DFT results

Compound, Space group, Theory, Result, expt.
Ba2LaBiO6, C2/m, GW (G₀W₀@r²SCAN), computed least direct gap 4.10 eV; quasiparticle weight at valence top 0.75; quasiparticle weight at conduction bottom 0.80; computed band gap with spin-orbit coupling 3.87 eV; computed least direct gap with spin-orbit coupling 4.14 eV, "optical gap 1.77 eV (monoclinic double perovskite, powder, diffuse reflectance)"
BrCl6RbRu, P1, DFT-HSE06, computed least direct gap 1.72 eV, -
calcium hydroxide bromide (Ca(OH)Br), C2/m, DFT-HSE06, computed least direct gap 5.96 eV; computed band gap with spin-orbit coupling 5.89 eV, -
BeNiO4Pd, Imma, DFT-HSE06, computed least direct gap 1.52 eV, -